Simulation summary

GGA-PBEsol gives the band of the Si-O stretch of O bonded to Hf and Si (mixed with the Hf-O stretch of O bonded to Hf and Si; one mode per cell) at the reacting site before the step Hf-O-H* + SiH(NMe2)3 → Hf-O-SiH(NMe2)2* + HNMe2 (earlier: HfCl4 binds at O-H and loses Cl as HCl, then H2O replaces the grafted group's Cl with OH, releasing HCl (three times)) on α-cristobalite SiO2(101) surface with 4.9 single silanol groups per nm² (1.6 nm² cell) (remark: such values missed their lab check in r2SCAN+rVV10) a harmonic frequency of 1036 cm^-1.